DFT results

wurtzite Al0.75Sc0.25N with La on 8.33% of the cation sites, (0001) film at -3% biaxial strain, one quasi-random Al32Sc12La4N48 cell by r2SCAN+rVV10 → effective coordination number (ECN) of Al 4.0, average bond distance of Al to its bonded neighbors 1.890 Å, effective coordination number (ECN) of La 4.0, average bond distance of La to its bonded neighbors 2.297 Å, effective coordination number (ECN) of Sc 3.9, average bond distance of Sc to its bonded neighbors 2.067 Å
α-cristobalite SiO2(101) with single silanols (one OH per surface Si) at 4.9 per nm², reaction O-MoCl4* + HCOOH → O-MoCl3(O2CH)* + HCl (co-reactant's ligand exchange; following O-H* + MoCl5 → O-MoCl4* + HCl; the grafted Mo is bonded to one O of the surface), 1.63 nm² supercell by transition-state theory on rev-vdW-DF2//r2SCAN+rVV10 (remark: r2SCAN+rVV10 missed its lab check on barriers; a lower path may exist) → log10 of the rate constant in s⁻¹ from the adsorbed state at 300 °C 7.1, log10 of the rate constant in s⁻¹ from the adsorbed state at 400 °C 8.0
amorphous InGaZnO4 with a low mass density of 4.75 g cm⁻³, In atom (bonded to 5 O; 3.82 Å from the defect) at an O vacancy (charge +2; the missing O was bonded to 2 In and 1 Ga; nearest metals In at 1.9 Å, In at 2.5 Å, Ga at 2.7 Å, Ga at 3.4 Å and In at 3.8 Å) by r²SCAN (remark: such values missed their lab check, which had only other elements; a learned potential made the glass) → ¹¹⁵In NQCC (C_Q) 72 MHz, electric field gradient asymmetry parameter 0.76
bare Ag(111), ordered monolayer of the thiol C12H10S (R-SH → RS* + ½ H2, R = biphenyl-4-yl), 3.47 molecules per nm², 1 per cell by optB88-vdW on rev-vdW-DF2 geometries (remark: not checked against measurements; noisy by about 0.05 eV) → bare-surface work function Φ0 4.77 eV